Computed values

| Compound | Symmetry | System | Theory | Remark | Result |
|---|---|---|---|---|---|
| LiBiTiSnO6 | R3 | 1 + 1 superlattice | MACE-MPA-0 (machine-learned potential) | - | formation energy per atom -2.12 eV atom⁻¹ |
| AgCu2In | P4/mmm | - | DFT-PBEsol | - | ρ_calc 9.669 g/cm^3; avg. NN distance rNN 2.723 Å; a 4.083 Å; lattice constant c 3.604 Å; avg. distance from Cu to its 12 NNs 2.778 Å |
| CoFeNiPt | P4/mmm | - | DFT-PBEsol | - | calculated VBM–CBM gap 0.00 eV |
| BiSbTe3 | - | free-standing 2D crystal, 2L, parallel, top-layer Te over bottom-layer Sb | r2SCAN+D4 | doubtful | electron affinity (EA) 4.12 eV |
| TaWZr | Imma | - | DFT-PBEsol | - | volume per atom 18.6 Å³ per atom |
| CsPSn | P63mc | - | DFT (r2SCAN) | - | directionally averaged hole effective mass (harmonic mean) 0.488 m0 |
| GeSe4Sn | I-4 | - | DFT-PBEsol | doubtful: it includes the strain energy of another functional's geometry | formation energy per atom -0.23 eV atom⁻¹ |
| AsGaInSb | R3m | - | PET-OMAD-S (machine-learned potential) | - | volume per atom 28.4 Å³ per atom |
| C2N4Nb3Ta3 | Pmm2 | (2,2) superlattice | DFT-PBEsol | - | volume per atom 10.8 Å³ per atom |
| STeW | - | free-standing 2D crystal, bilayer, 180° twist, S on top of Te | DFT (r2SCAN) | doubtful: the gap is so narrow that the bands may be crossed or inverted | calculated VBM–CBM gap 0.12 eV |
| Bi2STe2 | - | free-standing 2D crystal | HSE06@PBE | - | ionisation energy 5.72 eV |
| N4Nb2SSeY2 | P-6m2 | (1,1) superlattice | DFT-PBE | doubtful: it includes the strain energy of another functional's geometry | formation energy per atom -1.32 eV atom⁻¹ |